First-principles data

Sn_Al substitutional defect at the 180° DW on (11-20) in wz-AlN, armchair IDB, q = +1, 107 Å² of boundary per defect by r2SCAN+rVV10 → min. Sn bond length (most stable DW site) 2.03 Å, Sn Bader charge at the energetically favored wall site 2.05 e, shortest bond length of Sn in the energetically favored domain 2.03 Å, Bader charge on Sn in the energetically favored domain 2.05 e
tetragonal-phase (P4mm) KNbO₃(001) with SrO-terminated SrNbO₃(001) top and bottom contacts shorted together, 17 cation planes with NbO₂ outermost, SrNbO₃ (Pm-3m perovskite) strained to the film's in-plane cell, sharp-interface monodomain model by r2SCAN+rVV10 (remark: this method missed its lab check; sensitive to the k-mesh; carriers spilled into the film in r2SCAN+rVV10, so barriers and fields reflect a pinned band edge, not the interface; rough, as the potential in the film isn't linear; includes any change in the interface's bonding) → n-type SBH difference between polarization states (away from minus toward the electrode) -0.10 eV, change in electron barrier height on polarisation reversal (away from the electrode minus towards it, rescaled to a thick film) -0.31 eV, effective electrode screening length (λ_eff) -0.036 Å
a free-standing (110) film of 2 cation layers cut from tetragonal (P42/nmc) ZrO2, indexed on a 3.6 × 3.6 × 5.2 Å cell, with 2 H2O taken up on each face per 26 Å² cell by PBEsol on r2SCAN+rVV10 geometries (remark: the same calculation in r2SCAN+rVV10 missed its lab check; the bare film was held to its symmetry) → binding energy per adsorbed H₂O relative to the pristine film (negative for favorable binding) -2.335 eV
isolated neutral F–Sr diatomic system, state: lowest found, energy reference: free atoms by scalar-relativistic LDA (remark: not checked against measurements) → potential energy of interaction with the atoms 0.45 Å apart 956.1 eV, potential energy of interaction with the atoms 0.5 Å apart 713.8 eV, potential energy of interaction with the atoms 0.6 Å apart 414.4 eV, potential energy of interaction with the atoms 0.7 Å apart 240.2 eV, potential energy of interaction with the atoms 0.8 Å apart 138.7 eV, potential energy of interaction with the atoms 0.9 Å apart 80.79 eV
a-Al₂O₃ with an OH site density of 7.2 sites/nm², H2 adsorbed on a full inhibitor layer of iodoethane (bound by EtI + H* → C2H5* + HI; 4.5 per nm²), 1.11 nm² surface unit cell, gas-phase pressure of 10 Pa by transition-state theory on rev-vdW-DF2//r2SCAN+rVV10 (remark: r2SCAN+rVV10 missed its lab check on layers' densities and losses; one patch of a glass that a learned potential made; the slab has a lower form) → log10 θeq of the intact molecule at 250 °C, neglecting reactions -7.8
underdense amorphous InGaZnO₄ of density 5.53 g/cm³, O atom (bonded to 1 Ga and 2 Zn; to 1 Ga and 3 Zn without the defect; 2.57 Å from the defect) at an O vacancy (charge +2; the missing O was bonded to 2 In and 1 Ga; nearest metals In at 2.5 Å, Ga at 3.0 Å, In at 3.0 Å, Zn at 3.1 Å and In at 3.3 Å) by HSE06 on r2SCAN geometries (remark: such values missed their lab check; a learned potential made the glass) → C_Q(¹⁷O) 5.30 MHz
bond scission of adsorbed BH₂F that gives BH₂* and F* on ruthenium (0001) by harmonic transition-state theory on optB88-vdW//rev-vdW-DF2 (remark: the same calculation in rev-vdW-DF2 missed its lab check on barriers) → log10 of the reverse rate coefficient in s⁻¹ per surface site at 300 °C, for unit coverages of the reacting species 9.1, common logarithm of the reaction probability per molecule striking the surface from the gas at 300 °C 0.0
reaction Ir(hfac)* + O* → Ir(CF3C(O)CC(CF3)O)* + OH* on Ir(211), hfac: hexafluoroacetylacetonate by optB88-vdW//rev-vdW-DF2 (remark: the same calculation in rev-vdW-DF2 missed its lab check) → transition-state energy relative to the separately adsorbed reactants 1.37 eV
nitrogen substituting for oxygen in amorphous gallium zinc oxide with Ga:Zn = 1:2, O site whose first shell was Zn at 1.95, 1.97, 2.00 and 2.02 Å, electron chemical potential at the CBM, atomic chemical potentials set by ½N₂ and ½O₂ by r²SCAN (remark: a learned potential made the glass; not checked against measurements, and a related check on crystals missed; a single hole may be bound too weakly; one site in one model) → formation energy at charge 0 4.27 eV
gas-phase reaction MoCl4(NCMe)2 + H2 → MoHCl3(NCMe)2 + HCl, NCMe: acetonitrile by transition-state theory on CCSD(T)//PBE0-D3(BJ) (remark: not checked against measurements; oxidative addition wasn't searched) → log10(k′/s⁻¹), with k′ the pseudo-first-order rate constant at 100 Pa co-reactant and 200 °C -10.7, log10(k′/s⁻¹), with k′ the pseudo-first-order rate constant at 100 Pa co-reactant and 300 °C -8.2, log10(k′/s⁻¹), with k′ the pseudo-first-order rate constant at 100 Pa co-reactant and 400 °C -6.4
SiF₂I₂ adsorbed on the Si-terminated CoSi₂(111) surface by rev-vdW-DF2 → change in zero-point energy upon adsorption 0.02 eV, net Bader charge of the adsorbate -0.01 e, ΔΦ upon adsorption (1 adsorbate per 1.12 nm²) 0.01 eV, top harmonic vibrational frequency of the adsorbed species 912 cm^-1
Si(100)-(2×1) with the dangling bond of every dimer atom saturated by one H, surface Si atom (bonded to H and 2 Si, and to C of the adsorbate; 0.1 Å above the adsorbate-free surface's top heavy atom) beside reacted GaMe3 (split into C2H6Ga (on Si) and CH3 (on Si)), coverage 0.85 × 10¹⁴ cm⁻² by PBEsol ΔSCF on r2SCAN+rVV10 geometries (remark: its lab check passed, but had no case like this; other products may be lower) → binding energy Eb of the silicon 2p3/2 level with respect to the vacuum level of the surface without adsorbates (calibrated to one measured line) 104.43 eV, Si 2p3/2 core-level shift with respect to the substrate line 0.44 eV